First-principles data

HSE gives a (10-10) film of SrAl (about 12 Å thick, with Zn for the outermost Al) a DOS within ~0.2 eV of EF of 0.666 states/eV per atom.
GGA-PBEsol gives Ni₂P₃Ti₄ (0 1 0) (space group Amm2, No. 38) (21.4 Å film) a surface formation energy of 2.40 J m-2.
r2SCAN+D3(BJ)-ATM+SOC predicts that AgSr₄ (0 0 1) (space group I4/m, No. 87) (8.1 Å film) has a calculated Eg of 0.00 eV.
r²SCAN gives the neutral point defect Nb_Hf (site 1 of 2) in HfN₂Nb (space group P-6m2, No. 187) (48-atom cell) a DOS within ~0.4 eV of EF of 0.279 states/eV per atom.
r²SCAN predicts that the (010) surface of Rb2HOCl (space group P21/m) (4.4 Å film) has a calculated direct gap Eg,dir of 3.830 eV.
LAK predicts that alpha-NbO₂ has a calculated maximum gap around the Fermi energy of 0.921 eV and a calculated HOMO-LUMO gap of 0.921 eV. In experiments on it, the band gap is 0.88 eV.
r²SCAN gives SnV₇ (1 0 0) (space group I4/mmm, No. 139) (6.4 Å film) a ⟨dNN⟩ of 2.495 Å, a film thickness (nucleus to nucleus) of 4.984 Å and a minimum nearest-neighbour distance of 2.376 Å.
GGA-PBEsol gives the point defect Li_Mo in A15 Mo₃Pt (space group Pm-3n, No. 223) (1 in 24) a DOS within ~0.4 eV of EF of 0.970 states/eV per atom.